Simulation summary

Crystal & Case & Method & Remark & Tensile surface stress along the 6.46 Å in-plane lattice vector (compression negative) [N/m] & Surface stress τ transverse to the 6.46 Å unit-cell edge (τ > 0 tensile) [N/m] & Unsigned shear surface stress along the cell's 6.46 Å side [N/m] \\
\hline
a free-standing (0001) film of 10 cation layers cut from wurtzite (P63mc) ZnO & 2×2 cell, with 2 × (F⁻ added on the positive face and H⁺ added on the negative face) per 36 Å² cell & r2SCAN+rVV10 & not checked against measurements & 1.38 & 1.28 & 0.08 \\